With r2SCAN, we obtain for SrAgSi2 [Cmcm] a closest Si–Si contact distance of 2.35 Å, a nearest-neighbour bond length d(Ag–Si) of 2.59 Å and a nearest-neighbour bond length d(Sr–Si) of 3.26 Å.
Calculations on Tl3LaTm2Se6 [C2/m] with r2SCAN+rVV10 yield a nearest-neighbour bond length d(Tm–Se) of 2.83 Å, a nearest-neighbour bond length d(La–Se) of 2.98 Å and a nearest-neighbour bond length d(Tl–Se) of 3.23 Å.
Calculations on Fe2Pd8Al [C2/m] with r2SCAN yield a nearest-neighbour bond length d(Fe–Pd) of 2.58 Å and a nearest-neighbour bond length d(Pd–Al) of 2.60 Å.
Calculations on Fe2Pt8Ga [C2/m] with r2SCAN yield a nearest-neighbour bond length d(Fe–Pt) of 2.63 Å and a nearest-neighbour bond length d(Pt–Ga) of 2.64 Å.